Compound, Symmetry, System, Theory, Result
Be3Ga4Si3B2N12, Pc, -, "a calculation of effective masses (r²SCAN on HSE06's structure, without spin-orbit coupling)", "distance from the electrons' edge to the other spin's 0.00 eV; electrons' distance to the next band at their edge 0.57 eV; holes' least distance to the next band, among the states near their edge 0.00 eV; hole mass in the lightest direction 1.77 mₑ; hole mass in the heaviest direction 2.62 mₑ; distance from the holes' edge to the other spin's 0.00 eV"
Co16Si15As, R3, no spin, r2SCAN, density 7.03 g/cm³; cohesive energy 5.07 eV/atom; states at Fermi level 0.162 per eV per atom
LiSr8Cu3(AsO4)7(SO4), Pm, -, r²SCAN+U, bulk modulus 61 GPa
CaSc2Se4, R-3m, -, HSE06+D3, volume 23.4 Å³/atom
Na2Ra2BaHgAs2S2, P-3m1, -, r2SCAN, calculated band gap 1.24 eV
Mg8TcSn7Sb16, P-4, -, r²SCAN+rVV10, net magnetic moment 0.00 μB/atom
BaLa3Al4O12, Im-3m, -, r2SCAN, shear modulus 100 GPa; Young's modulus 258 GPa
NiPd2Te2, P21/m, -, r2SCAN, net magnetic moment 0.00 μB/atom
Pr9In2As8, R-3m, -, r²SCAN+rVV10, density 6.52 g/cm³; states at Fermi level 0.162 per eV per atom
(C3AsN3F8)3(C3AsN3IF7), P1, -, HSE06+D3, formation energy -1.24 eV/atom
Pb2HfO6, Pbcn, -, r2SCAN, volume 13.2 Å³/atom
LiSrYbAlSbSe2, R-3m, -, r2SCAN, shear modulus 32 GPa; Young's modulus 79 GPa
YScMg14, Amm2, -, r2SCAN, density 2.11 g/cm³; energy above competing phases 4 meV/atom; cohesive energy 2.04 eV/atom; states at Fermi level 0.55 per eV per atom
RbTeOF5, P1, -, HSE06, calculated least direct gap 4.93 eV; calculated band gap with spin-orbit coupling 4.91 eV
Rb2MgAlGe2, P-4m2, -, PBEsol, shear modulus 13 GPa; Young's modulus 30 GPa
ScZr2Ni2, R-3, "(21-34) surface, no spin", r2SCAN, work function 3.64 eV